Calculated properties

* Cd6S4SeTe (R3, #146), neutral Cd vacancy (next to 4 S), 24-atom cell: r2SCAN meta-GGA (remark: doubtful: the moment doesn't fit the electron count, so bands are partly filled on this k-mesh) computed widest band gap in the vicinity of the Fermi level 1.436 eV, computed occupied-unoccupied gap 0.000 eV
* thallium gallium diselenide (TlGaSe2) (I4/mcm, #140), (100) face, 11.9 Å film: r2SCAN meta-GGA E_surf 0.20 J/m2
* ordered Cs0.5Rb0.5NaCdO2 (C2, #5): SevenNet-0 (machine-learned potential) enthalpy of formation -1.18 eV/atom
* Ca2CoPt3Si4 (P-4m2, #115), neutral Si vacancy (site 1 of 3), 30-atom cell, from the pure elements: DFT (PBEsol) defect formation enthalpy ΔHf 1.59 eV
* La12Y3Sc (P4/mmm, #123), neutral interstitial La, 32-atom cell: MS1 density of states within about 0.4 eV of the Fermi energy 1.356 states/eV per atom
* Cs2PtCl2Br2 (Pmm2, #25), neutral Pt on the Br site, 28-atom cell: DFT-LDA total magnetic moment per cell 1 μ_B, max. atomic spin moment ms 0.588 μ_B
* (11-20) wurtzite cadmium oxide surface (P6_3mc, #186), 9.1 Å film: HSEsol E_vac − E_CBM 5.17 eV
* (110) Heusler MnCu2In surface, 8.6 Å film: DFT-LDA density of states within about 0.2 eV of the Fermi energy 0.538 states/eV per atom, max. atomic spin moment ms 3.862 μ_B
* (010) Pt3Ni4 surface (Immm, #71), 7.1 Å film: r2SCAN meta-GGA density of states within about 0.2 eV of the Fermi energy 1.030 states/eV per atom, spin polarization ratio near the Fermi energy -70.09 %, max. atomic spin moment ms 1.075 μ_B
* ordered W0.5Mo0.5Ge0.5Si1.5 (Cmcm, #63): DFT (PBEsol) enthalpy of formation -0.41 eV/atom
* (101) BaScAs surface (P4/nmm, #129), 15.9 Å film: r2SCAN+SOC density of states within about 0.2 eV of the Fermi energy 0.943 states/eV per atom
* Ti3AuN (Cmcm, #63), P replacing N, 1 in 6: MS0 (remark: doubtful: it includes the strain energy of another functional's geometry) ΔE_sub 2.79 eV
* (010) Ba6PtAs2 surface (C2/m, #12), 9.2 Å film: HSE06 hybrid DFT density of states within about 0.2 eV of the Fermi energy 0.519 states/eV per atom
* ordered In0.25Ga0.75N (Pmm2, #25), neutral N vacancy (next to 2 Ga and 2 In), 32-atom cell: r2SCAN meta-GGA computed occupied-unoccupied gap 0.000 eV
* Sc2ZrIr9 (P4/mmm, #123), neutral Ir on the Sc site, 24-atom cell: r2SCAN meta-GGA density of states within about 0.4 eV of the Fermi energy 0.714 states/eV per atom
* trichromium silicide (Cr3Si) (Pm-3n, #223), Na replacing Cr, 1 in 24: r2SCAN meta-GGA (remark: doubtful) ΔE_sub 4.24 eV
* Sr3Au2Rh2Ge4 (C2/m, #12), Co replacing Rh, 1 in 6: r2SCAN meta-GGA density of states within about 0.4 eV of the Fermi energy 0.404 states/eV per atom, spin polarization ratio near the Fermi energy 6.78 %, total magnetic moment per cell 1.239 μ_B, max. atomic spin moment ms 1.296 μ_B
* PbO2 (Pnma): DFT-LDA density of states within about 0.4 eV of the Fermi energy 0.524 states/eV per atom
* Ta2PdS6 (C2/m, #12), Fe replacing Pd, 1 in 5: r2SCAN meta-GGA density of states within about 0.4 eV of the Fermi energy 0.125 states/eV per atom, spin polarization ratio near the Fermi energy -17.81 %, total magnetic moment per cell 2.077 μ_B, max. atomic spin moment ms 2.269 μ_B
* (110) Sr2MgAu surface (P4/mmm, #123), 8.1 Å film: DFT-LDA (remark: doubtful: it includes the strain energy of another functional's geometry) E_surf 0.62 J/m2
* (100) Rb2RuCl5Br surface (I4mm, #107), 10.6 Å film: HSE06 hybrid DFT net magnetic moment μ 0.22 μ_B/atom
* Pt3Ag2 (P-3m1, #164): r2SCAN+SOC density of states within about 0.2 eV of the Fermi energy 0.703 states/eV per atom
* Ca4HfNb3N8 (R-3m, #166), neutral Nb on the Ca site (site 1 of 2), 32-atom cell, from the pure elements: DFT (PBEsol) defect formation enthalpy ΔHf 0.95 eV
* potassium monophosphide (KP) (P2_12_12_1, #19), Te replacing P (6-fold site), 1 in 16: DFT (PBEsol) total magnetic moment per cell 1 μ_B, max. atomic spin moment ms 0.216 μ_B
* (110) ordered Sr0.5Ca1.5Ge surface (Pmc2_1, #26), 8.5 Å film: HSE12s computed VBM–CBM gap 0.33 eV
* MgCd2SSe2 (Cmc21), (100) surface, 6.3 Å film: DFT (PBEsol) E_surf 0.37 J/m2
* Ca2RhPt3Si4 (P-4m2, #115), neutral Si vacancy (site 1 of 3), 40-atom cell: r2SCAN+SOC density of states within about 0.4 eV of the Fermi energy 0.411 states/eV per atom
* YSc3In2N6 (C2), O substituting for N (site 1 of 3), 1 in 18: HSE06 hybrid DFT ΔE_sub -1.96 eV
* ordered Ga1.5Al1.5N2As (P3m1, #156): HSE06 hybrid DFT density of states within about 0.4 eV of the Fermi energy 0.070 states/eV per atom
* Ag5InF8 (I-4, #82), neutral Ag vacancy (11-fold site), 28-atom cell: r2SCAN meta-GGA total magnetic moment per cell 1 μ_B, max. atomic spin moment ms 0.461 μ_B
* (100) Co3Si surface (Pmmn, #59), 5.9 Å film: r2SCAN meta-GGA density of states within about 0.2 eV of the Fermi energy 0.736 states/eV per atom, spin polarization ratio near the Fermi energy -51.50 %, max. atomic spin moment ms 1.700 μ_B
* ZnGePAs (I2_12_12_1, #24): PET-OMAD-S (machine-learned potential) K0 72 GPa